* Co(0001) (clean surface), surface Co atom (bonded to 9 Co, and to O of the adsorbate; 0.1 Å above the adsorbate-free surface's top heavy atom) beside intact adsorbed H2O2, surface coverage 1.19 nm⁻²: PBEsol ΔSCF on r²SCAN+rVV10 geometries (remark: at best metastable, as a reacted form is lower; about the mean of a spin-split line) core-level Co 2p3/2 binding-energy shift (relative to the substrate's own line) -0.11 eV
* hydroxylated m-HfO2(-111) with terminal and bridging OH coverages of 2.3 and 2.3 nm⁻², Co atom (in C5H5Co; bonded to 5 C, and to 2 O of the surface) of the adsorbed product of the step O-H* + CoCp2 → O-Co(C5H5)* + CpH, surface coverage 0.76 nm⁻²: r²SCAN ΔSCF on r²SCAN+rVV10 geometries (remark: not checked against measurements; the product may have lower forms; less sure, as electrons probably drifted into a level that the hole pulls down; about the mean of a spin-split line; less sure for a transition metal in a compound) core-level Co 2p3/2 binding-energy shift (relative to Co bonded to 7 C in gaseous CoCp(CO)2) -1.71 eV, final-state (screening) part of the Co 2p3/2 shift (relative to Co bonded to 7 C in gaseous CoCp(CO)2) -1.04 eV
* bare CoSi2(111), ending in a Si-Co-Si trilayer, Co atom (bonded to 4 C and Co) of intact adsorbed Co2(CO)8, coverage 0.91 per nm²: r²SCAN ΔSCF on r²SCAN+rVV10 geometries (remark: its lab check passed, but had no case like this; at best metastable, as a reacted form is lower; a charge-transfer final state, so the main line may lie higher; less sure for a transition metal in a compound) core-level Co 2p3/2 binding-energy shift (relative to the substrate's own line) 1.87 eV, final-state (screening) part of the Co 2p3/2 shift (relative to the substrate's own line) 0.10 eV